Computed values

A neutral Ti-on-Ta antisite in TiTaCo2Al4 (space group P4mm) (32-atom cell) was studied in r²SCAN, where its mean radial shift ⟨Δr⟩ of the defect's first neighbours (negative if inward) equals -0.004 Å and its maximum displacement of a host atom from its unrelaxed position equals 0.017 Å.
A neutral missing Ta atom (VTa) (site 5 of 8) in Mo$_{5}$Ta$_{11}$ (space group Pm, No. 6) (32-atom supercell) was studied in r²SCAN (remark: doubtful: a label or description may not fit the structure that was computed), where its mean radial shift ⟨Δr⟩ of the defect's first neighbours (negative if inward) equals -0.041 Å.
A neutral missing Ac atom (VAc) in LaAcK$_{2}$S$_{4}$ (space group P2/m, No. 10) (32-atom supercell) was studied in r²SCAN, where its mean radial shift ⟨Δr⟩ of the defect's first neighbours (negative if inward) equals 0.102 Å and its maximum displacement of a host atom from its unrelaxed position equals 0.123 Å.
A neutral missing Fe atom (VFe) in FeCa$_{3}$N$_{3}$ (space group P6$_{3}$/m, No. 176) (28-atom supercell) was studied in r²SCAN, where its mean radial shift ⟨Δr⟩ of the defect's first neighbours (negative if inward) equals 0.400 Å and its maximum displacement of a host atom from its unrelaxed position equals 0.404 Å.
Within r²SCAN+D3(BJ), a neutral S-on-Se antisite (SSe) in Sn$_{5}$S$_{8}$Se$_{2}$ (space group P$\bar{3}$m1, No. 164) (45-atom supercell) is found to have a mean radial shift ⟨Δr⟩ of the defect's first neighbours (negative if inward) of -0.032 Å and a maximum displacement of a host atom from its unrelaxed position of 0.041 Å.
A neutral Nb-on-W antisite (NbW) in Ru$_{2}$W$_{2}$NbTa$_{3}$ (space group Pmm2, No. 25) (32-atom supercell) was studied in r²SCAN, where its mean radial shift ⟨Δr⟩ of the defect's first neighbours (negative if inward) equals 0.014 Å and its maximum displacement of a host atom from its unrelaxed position equals 0.017 Å.
A neutral missing Cl atom (VCl) (site 1 of 2) in Cs$_{4}$Cl$_{3}$Br (space group I4/mmm, No. 139) (32-atom supercell) was studied in PBEsol, where its mean radial shift ⟨Δr⟩ of the defect's first neighbours (negative if inward) equals 0.041 Å and its maximum displacement of a host atom from its unrelaxed position equals 0.056 Å.
A neutral Se vacancy (site 3 of 7) in Sn3GeSSe7 (space group P3m1) (48-atom cell) was studied in r²SCAN+D3(BJ), where its mean radial shift ⟨Δr⟩ of the defect's first neighbours (negative if inward) equals 0.153 Å and its maximum displacement of a host atom from its unrelaxed position equals 0.155 Å.
A neutral missing Ni atom (VNi) in NiMo$_{7}$ (space group Im$\bar{3}$m, No. 229) (32-atom supercell) was studied in r²SCAN, where its mean radial shift ⟨Δr⟩ of the defect's first neighbours (negative if inward) equals -0.043 Å and its maximum displacement of a host atom from its unrelaxed position equals 0.043 Å.
Within r²SCAN, a neutral Ir-on-Mn antisite (IrMn) in Ir$_{3}$Mn (space group I4/mmm, No. 139) (32-atom supercell) is found to have a mean radial shift ⟨Δr⟩ of the defect's first neighbours (negative if inward) of 0.003 Å and a maximum displacement of a host atom from its unrelaxed position of 0.023 Å.
A neutral missing Sn atom (VSn) in BiSnIn (space group P3m1, No. 156) (27-atom supercell) was studied in PBEsol, where its mean radial shift ⟨Δr⟩ of the defect's first neighbours (negative if inward) equals -0.007 Å and its maximum displacement of a host atom from its unrelaxed position equals 0.103 Å.
Within r²SCAN, a neutral missing Pd atom (VPd) in ZnPdLa$_{2}$ (space group P2$_{1}$/m, No. 11) (32-atom supercell) is found to have a mean radial shift ⟨Δr⟩ of the defect's first neighbours (negative if inward) of 0.024 Å and a maximum displacement of a host atom from its unrelaxed position of 0.130 Å.
Within r²SCAN, a neutral Mn-on-Fe antisite (MnFe) in AlFeMn$_{2}$ (space group F$\bar{4}$3m, No. 216) (32-atom supercell) is found to have a mean radial shift ⟨Δr⟩ of the defect's first neighbours (negative if inward) of 0.053 Å and a maximum displacement of a host atom from its unrelaxed position of 0.061 Å.
Within r²SCAN, a neutral missing Li atom (VLi) in IrLiNa$_{2}$Cl$_{6}$ (space group R3, No. 146) (40-atom supercell) is found to have a mean radial shift ⟨Δr⟩ of the defect's first neighbours (negative if inward) of 0.124 Å and a maximum displacement of a host atom from its unrelaxed position of 0.366 Å.
A neutral Zr vacancy (site 1 of 4) in Zr2B (space group R3m) (24-atom cell) was studied in r²SCAN, where its mean radial shift ⟨Δr⟩ of the defect's first neighbours (negative if inward) equals -0.014 Å and its maximum displacement of a host atom from its unrelaxed position equals 0.049 Å.
A neutral missing Te atom (VTe) (site 5 of 9) in Zn$_{10}$STe$_{9}$ (space group P1, No. 1) (40-atom supercell) was studied in HSE06, where its mean radial shift ⟨Δr⟩ of the defect's first neighbours (negative if inward) equals -0.108 Å and its maximum displacement of a host atom from its unrelaxed position equals 0.912 Å.
Within r²SCAN, a neutral Cu-on-Pd antisite (CuPd) in InCuPd$_{2}$ (space group P4/mmm, No. 123) (32-atom supercell) is found to have a mean radial shift ⟨Δr⟩ of the defect's first neighbours (negative if inward) of -0.025 Å and a maximum displacement of a host atom from its unrelaxed position of 0.064 Å.
A neutral Nb-on-vanadium antisite (Nb$_{V}$) in Ga$_{2}$V$_{2}$Nb (space group P4/mbm, No. 127) (30-atom supercell) was studied in r²SCAN, where its mean radial shift ⟨Δr⟩ of the defect's first neighbours (negative if inward) equals 0.060 Å and its maximum displacement of a host atom from its unrelaxed position equals 0.092 Å.
A neutral Nb-on-Ge antisite (NbGe) in Nb$_{3}$Ge$_{2}$ (space group P4/mbm, No. 127) (30-atom supercell) was studied in r²SCAN, where its mean radial shift ⟨Δr⟩ of the defect's first neighbours (negative if inward) equals 0.059 Å and its maximum displacement of a host atom from its unrelaxed position equals 0.118 Å.
Within r²SCAN, a neutral missing vanadium atom (Va$_{V}$) (12-fold site) in CrV$_{5}$ (space group P6$_{3}$/mmc, No. 194) (36-atom supercell) is found to have a mean radial shift ⟨Δr⟩ of the defect's first neighbours (negative if inward) of -0.054 Å and a maximum displacement of a host atom from its unrelaxed position of 0.321 Å.
A neutral missing Al atom (VAl) (site 2 of 6) in Al$_{6}$NP$_{4}$As (space group Pm, No. 6) (24-atom supercell) was studied in r²SCAN, where its mean radial shift ⟨Δr⟩ of the defect's first neighbours (negative if inward) equals 0.062 Å and its maximum displacement of a host atom from its unrelaxed position equals 0.653 Å.
A neutral C vacancy in Ge7C (space group P-43m) (32-atom cell) was studied in r²SCAN, where its mean radial shift ⟨Δr⟩ of the defect's first neighbours (negative if inward) equals -0.121 Å and its maximum displacement of a host atom from its unrelaxed position equals 0.121 Å.
A neutral missing In atom (VIn) in InCuMg$_{2}$Se$_{4}$ (space group Cm, No. 8) (32-atom supercell) was studied in r²SCAN, where its mean radial shift ⟨Δr⟩ of the defect's first neighbours (negative if inward) equals -0.063 Å and its maximum displacement of a host atom from its unrelaxed position equals 0.195 Å.
Within r²SCAN, a neutral Cu-on-Si antisite (CuSi) (3-fold site) in Cu$_{4}$La$_{2}$CaSi$_{4}$ (space group Immm, No. 71) (33-atom supercell) is found to have a mean radial shift ⟨Δr⟩ of the defect's first neighbours (negative if inward) of 0.058 Å and a maximum displacement of a host atom from its unrelaxed position of 0.086 Å.